Simulation summary

B2GP-PLYP-D3(BJ)//ωB97X-D3(BJ) predicts that the gas-phase ion-pair formation e⁻ + TiPhCl3 → TiCl3⁻ + Ph⁺ + e⁻ (remark: not checked against measurements) has a thermodynamic threshold energy at 0 K of 9.09 eV.

RPBE gives the fcc Cu(111) / Mo-terminated W5Si3-type Mo5Si3(110) junction (listed from the bottom up, matched at 12:2 surface cells, strained by up to 1.9%, close-packed rows parallel) (remark: the same calculation in r2SCAN missed its lab check; an idealized interface) a W_adh, Mo5Si3 on Cu of 2.72 J m-2.

r2SCAN predicts that an In atom (bonded to 6 O; 2.62 Å from the defect) at interstitial H (charge -1; as a hydroxyl; nearest metals Zn at 2.5 Å, In at 2.6 Å, Zn at 2.6 Å, Zn at 2.9 Å and Zn at 3.0 Å) in amorphous In-Ga-Zn-O (In:Ga:Zn = 1:1:2) (remark: not checked against measurements; a learned potential made the glass; it may ionize in a larger cell; metals trap two of the electrons, and in HSE06 such forms are almost never as stable as charge +1; includes a lasting rearrangement of the glass; without the cell's charged background, about 0.2 eV higher per unit of positive charge; with the core hole its sign may differ) has an initial-state In 1s core-level binding energy shift relative to the In average in the defect-free film of 0.09 eV and a ΔEB(In 1s, initial state) with respect to the same site in the defect-free cell of 0.15 eV.

HSE06 at r2SCAN's lattice predicts that interstitial H next to interstitial H in HfSiO4 in I41/amd (charge -2, C2 symmetry, local vibrational mode: the highest of 4, shared by the defect's H and H) has a harmonic vibrational wavenumber of 2150 1/cm.

PBEsol on rescaled r2SCAN geometries gives a freestanding 2.9 nm (110) film of molybdenum in No. 229 (13 ML thick) (remark: this method missed its lab check on elements' work functions) a work function of 4.67 eV.

transition-state theory on optB88-vdW//r2SCAN+rVV10 gives the reaction HfCp(NMe2)3 → Hf(C5H5)(NMe2)2* + NMe2* (HfCp(NMe2)3 = (cyclopentadienyl)tris(dimethylamido)hafnium) at a full inhibitor layer of pyridine (bound by pyridine → C5H4N* + ½ H2; 4.7 per nm²) on bare W(110) (1.48 nm² cell, gas at 10 Pa) (remark: not checked against measurements; from a constrained structure, not a true saddle; with estimated vibrations) a lg(k/s⁻¹) for the reaction starting from the adsorbed state, 250 °C of -47.5.

ωB97M(2)//PBE0-D3(BJ) gives the gas-phase reaction SrCp2 + NH3 → SrCp(NH2) + CpH (remark: not checked against measurements) a heat of reaction at 298 K (ΔH, negative if exothermic) of 160.6 kJ/mol.

LDA gives the polar Pca2₁ phase of Hf0.5Zr0.5O2 with 6.25 cat.% Gd and compensating vacancies on 1.56% of O sites ((111) film with εxx = εyy = -2% in the film plane, one Hf15Zr15Gd2O63 SQS supercell, homogeneous reversal, former spacer layers carrying the polarization afterwards and former polar layers acting as spacers) (remark: not checked against measurements) a switching barrier Eb of 39.5 meV per formula unit, a total energy change on polarization reversal with the dopant configuration frozen of 21.9 meV per formula unit and a ferroelectric polarization Ps along c, half of the total reversal 2P_s of 54.9 μC/cm².

r2SCAN gives a H-on-O substitution in rhombohedral barium metatitanate in No. 160 (remark: this charge state isn't settled) a nearest-neighbour distance dNN of H (neighbour: Ti), charge 0 of 2.07 Å and a magnitude of the H displacement from its lattice site for defect charge 0 of 0.01 Å.

r2SCAN+rVV10 predicts that the reaction Cu(NMe3)2* + 2 Cl* → Cu vacancy + CuCl2(NMe3)2(g) at a top Cu atom (originally bonded to 4 Cl) on CuCl2(001) slab (simulation cell with a 1.67 nm² cross-section parallel to the surface) (remark: not checked against measurements; a lower magnetic state may exist; a state may be metastable) has an etch product desorption energy of 1.54 eV.

r2SCAN gives an O vacancy near the interface of amorphous HfO2 on amorphous InGaZnO4 (0.7 Å into the amorphous HfO2 from interface 2, total charge 0, reaction: the O vacancy + H2 → 2 H on its cations) (remark: one path at one site in one model; a lower spin state wasn't relaxed; not checked against measurements) an activation energy of the reverse reaction of 0.97 eV.

r2SCAN+rVV10//rev-vdW-DF2 predicts that the surface reaction RuF(ads) + H(ads) → Ru(ads) + HF(ads) on Ru(0001) (remark: this method puts whole depositions too far uphill) has a reaction energy relative to isolated adsorbed species, without coadsorbate interactions of 1.60 eV.

LDA predicts that charge-compensated Al/Ga co-doped polar orthorhombic Hf0.5Zr0.5O2 (Pca2_1) with Al on 3.12% and Ga on 3.12% of cation sites and vacancies on 1.56% of O sites (mechanically free, single Hf15Zr15AlGaO63 SQS, monodomain, long axis as 1, polarization as 3, sign of P taken from the fluorite reference) (remark: not checked against measurements) has a stiffness coefficient C44 of 66 GPa, a stiffness coefficient C55 of 66 GPa and a stiffness coefficient C66 of 107 GPa.

B3LYP-D4/C-PCM gives the first transition state in the aqueous cleavage of the Si-N bond of Si(NH2)3-NH2 (a cluster model of silicon nitride) by NH2OH (by its O) (3 further explicit waters, etchant at 1 mol/L, associative path; at this point: Si-O forms) a length of the Si–N bond to the leaving group of 1.845 Å, an absolute value of the imaginary frequency of 84 1/cm, a forming Si–O bond distance of 2.566 Å and an angle of the bond being formed to the leaving-group bond of 72 degrees.

r2SCAN predicts that missing O atom with 2 H atoms added, near the boundary of amorphous Al2O3 on amorphous InGaZn4O7 (0.7 Å into the a-Al2O3 from interface 1) (remark: one site in one model; includes a wider rearrangement of the stack; a lower structure may be missing; the passivant doesn't stay bonded at the defect; not checked against measurements) has an E_bind (>0 if bound) with respect to 2 separate H_i at 4.5 Å inside a-Al2O3, EF at the a-InGaZn4O7 valence-band maximum of -0.40 eV, a binding energy relative to 2 separated H interstitials 4.5 Å deep in amorphous Al2O3 (positive for binding), with the Fermi level at the a-InGaZn4O7 midgap of -0.40 eV and a binding energy (positive if bound) relative to 2 separate atoms of interstitial H 4.5 Å into the amorphous Al2O3, Fermi level at the CBM of amorphous InGaZn4O7 of -0.40 eV.

transition-state theory on rev-vdW-DF2//r2SCAN+rVV10 predicts that the reaction O-[C4H12NSi]* + Hf(MeCp)2Me(OMe) → O-Hf(MeCp)2(OMe)* + [C4H12NSi]Me (Hf(MeCp)2Me(OMe) = methoxo(methyl)bis(methylcyclopentadienyl)hafnium) at a full inhibitor layer of bis(dimethylamino)dimethylsilane (bound by SiMe2(NMe2)2 + H* → SiC4H12N* + C2H7N; 2.1 per nm²), less one molecule per cell, on amorphous SiO2 surface bearing 4.1 OH groups per nm² (10 Pa gas pressure, 1.45 nm² cell) (remark: not checked against measurements; a higher saddle may lie on the way; from a constrained structure, not a true saddle; one patch of a glass that a learned potential made; the reference layer relaxed to a lower form; the slab has a lower form; with estimated vibrations) has a lg(k/s⁻¹) for the reaction starting from the adsorbed state, 250 °C of -17.7.